First-principles data

Formula & Space group & System & Method & Strain normal to the (0001) plane [%] \\
\hline
La$_2$SnBr$_2$ & R$\bar{3}$m, rhombohedral & biaxial ε$_∥$ = -2%, (0001) plane & HSE06+D3 & 1.894 \\
Ge$_2$Bi$_2$S$_2$Te$_3$ & R3m, rhombohedral & biaxial ε$_∥$ = +0.8%, (0001) plane & r2SCAN+rVV10 & -0.833 \\
Ta$_2$W$_3$Mo$_2$ & R$\bar{3}$m, rhombohedral & biaxial ε$_∥$ = -2%, (0001) plane & r2SCAN & 2.470 \\
ScGe$_2$BiTe$_5$ & P3m1, trigonal & biaxial ε$_∥$ = -3%, (0001) plane & r2SCAN+rVV10 & 2.291 \\
Ba$_3$V$_2$O$_8$ & R$\bar{3}$m, rhombohedral & biaxial ε$_∥$ = -2%, (0001) plane & HSE06 & 1.410 \\
InAl$_5$N$_6$ & P3m1, trigonal & biaxial ε$_∥$ = -1%, (0001) plane & r2SCAN & 0.534 \\
trigonal K$_2$GeF$_6$ & - & biaxial ε$_∥$ = +2.4%, (0001) plane & PBEsol & -1.312 \\
InGa$_6$N$_4$As$_3$ & R3m, rhombohedral & biaxial ε$_∥$ = -1%, (0001) plane & r2SCAN & 0.538 \\
CdCu$_7$O$_8$ & P3m1, trigonal & biaxial ε$_∥$ = -0.5%, (0001) plane & r2SCAN & 0.512 \\
Ti$_3$Si$_4$C$_7$ & R3m, rhombohedral & biaxial ε$_∥$ = +2.4%, (0001) plane & r2SCAN & -1.050 \\
Hf$_3$Rh$_2$PdAl$_3$ & P$\bar{6}$2m, hexagonal & biaxial ε$_∥$ = -1%, (0001) plane & r2SCAN & 1.589 \\
AgSnGaF$_6$ & P3, trigonal & biaxial ε$_∥$ = +0.75%, (0001) plane & r2SCAN+rVV10 & -0.655 \\
Zr2SnS6 & P-3m1 & -2.4% biaxial strain in the (0001) plane & HSE06+D3 & 1.062 \\
CsHgN$_3$O$_6$ & R3, rhombohedral & biaxial ε$_∥$ = -3%, (0001) plane & HSE06 & 3.358 \\
InAlS3 & R3c & -1% biaxial strain in the (0001) plane & PBEsol & 0.761 \\
Hf$_2$Zr$_2$SSe$_7$ & P3m1, trigonal & biaxial ε$_∥$ = -1.5%, (0001) plane & r2SCAN+rVV10 & 0.707 \\
BaScRhO$_6$ & P$\bar{3}$1c, trigonal & biaxial ε$_∥$ = -1%, (0001) plane & r2SCAN & 1.279 \\
NbW$_3$S$_3$Se$_5$ & P3m1, trigonal & biaxial ε$_∥$ = -2%, (0001) plane & r2SCAN+D3(BJ) & 0.809 \\
Pt2AuSn4 & R-3m & +2% biaxial strain in the (0001) plane & r2SCAN & -1.230 \\
In$_2$Ga$_3$As$_2$Sb$_3$ & R3m, rhombohedral & biaxial ε$_∥$ = +1.6%, (0001) plane & r2SCAN & -0.768 \\
HgCdSTe & R3m, rhombohedral & biaxial ε$_∥$ = -2%, (0001) plane & r2SCAN & 1.722 \\
Cu4Ag3Sn3 & P3m1 & -1.5% biaxial strain in the (0001) plane & r2SCAN & 1.774 \\
TiMo$_3$Se$_2$Te$_6$ & P3m1, trigonal & biaxial ε$_∥$ = -0.5%, (0001) plane & r2SCAN+rVV10 & 0.264 \\
gray As & R$\bar{3}$m, rhombohedral & biaxial ε$_∥$ = -2.4%, (0001) plane & r2SCAN+D3(BJ) & 8.398 \\
In2AlAs2Sb & P-3m1 & -1% biaxial strain in the (0001) plane & r2SCAN & 0.965 \\
HfVMo$_2$N$_4$ & P3m1, trigonal & biaxial ε$_∥$ = +0.5%, (0001) plane & r2SCAN & -0.289 \\
Hf$_2$CS MAX phase & P6$_3$/mmc, hexagonal & biaxial ε$_∥$ = -3%, (0001) plane & r2SCAN & 1.994 \\
Ga$_3$Al$_5$P$_7$As & R3m, rhombohedral & biaxial ε$_∥$ = -0.75%, (0001) plane & HSE06 & 0.360 \\
CuO & R3m, rhombohedral & biaxial ε$_∥$ = +1.6%, (0001) plane & r2SCAN & -1.876 \\
Hf$_5$Ga$_3$ & P6$_3$/mcm, hexagonal & biaxial ε$_∥$ = +1.6%, (0001) plane & r2SCAN & -0.935 \\
Mg2SiO4 & P-3m1 & -0.8% biaxial strain in the (0001) plane & HSE06 & 0.293 \\
Hf2TaSe6 & R-3 & -1.6% biaxial strain in the (0001) plane & r2SCAN+D3(BJ) & 0.676 \\